| Crystal | Symmetry | Theory | Result |
|---|---|---|---|
| Sc₄AuGeC | Cmcm | r2SCAN meta-GGA | real part of the dielectric constant at a wavelength of 633 nm 10; ε2 at 633 nm 17 |
| Ba₂Sb₂Se₅ | P2₁ | r²SCAN+rVV10 | shortest Sb–Se bond length 2.52 Å; shortest Ba–Se bond length 3.29 Å |
| EuLuAgTe3 | Cmcm | r²SCAN+rVV10 | magnetization M 1.17 μB per atom |
| BaNiAtO₆ | C2 | r²SCAN+U shifted to the HSE06 gap | theoretical onset–gap separation (E_onset − E_gap) 0.00 eV; photon energy at which the direct absorption coefficient reaches 10 μm⁻¹ 3.20 eV; α_dir(589 nm) 0.00 per μm; theoretical maximum power conversion efficiency of a 0.5 μm thick solar cell from direct absorption 15.8 % |
| CaHPO₃·H₂O | P2₁/c | r²SCAN+rVV10 | electron m* at 9° relative to the c axis 1.1 m0; me* along b 2.4 m0; electron effective mass at 9° from the normal to the bc plane 3.3 m0 |
| Ba₂Pd₄AuGe₃ | P-4m2 | r2SCAN meta-GGA | Bader partial charge averaged over Ba sites 1.30 e; Bader partial charge averaged over Pd sites -0.53 e; Bader partial charge averaged over Au sites -0.52 e; Bader partial charge averaged over Ge sites 0.01 e |
| KGdS₂ | R-3m | r²SCAN+rVV10 | Bader partial charge averaged over K sites 0.80 e; Bader partial charge averaged over Gd sites 1.94 e; Bader partial charge averaged over S sites -1.37 e |
| La₆BiSb₂Se₃ | C2/m | r²SCAN+rVV10 | volume 31.6 Å³/atom |
| CsRb₂NbTe₄ | I-42m | r²SCAN+rVV10 | me* in the ab plane 1.1 m0; electron effective mass along c 0.69 m0 |
| NiTh₅Se₄ | I4/m | r²SCAN+rVV10 | volume 25.9 Å³/atom |
| C6H4N6 | P21/c | r²SCAN+rVV10 | average QTAIM atomic volume of C 10.2 Å^3; average QTAIM atomic volume of H 6.4 Å^3; average QTAIM atomic volume of N 13.8 Å^3 |
| Cu₂CrSe₄ | I-42m | r²SCAN+rVV10 | single-crystal elastic constant C11 93.8 GPa; single-crystal elastic constant C12 19.2 GPa; single-crystal elastic constant C13 14.7 GPa; single-crystal elastic constant C33 34.3 GPa; single-crystal elastic constant C44 12.8 GPa; single-crystal elastic constant C66 21.8 GPa |
| YAg₂ScS₄ | P2/m | r²SCAN with spin–orbit coupling | SOC-induced valence-band spin splitting 0.00 meV; valence-band spin-splitting constant 0.00 eV Å; spin-splitting energy ΔE (CB) 0.00 meV; conduction-band spin-splitting constant α 0.00 eV Å |
| Y2CuSb | Amm2 | r2SCAN meta-GGA | Drude plasma frequency 2.32 eV; RMS Fermi velocity 3.31 ×10⁵ m/s; ρλ 32.7 ×10⁻¹⁶ Ω m²; lowest Drude plasma frequency 1.22 eV; largest intraband plasma frequency 2.76 eV; resistivity scaling figure of merit ρλ for the best axis 22.7 ×10⁻¹⁶ Ω m² |
| YGaCl₄ | C2/c | r²SCAN+rVV10 | ΔE(VB1–VB2) 0.50 eV |
| Fe₂Pd₃ | Cmcm | r2SCAN meta-GGA | magnetization M 1.51 μB per atom |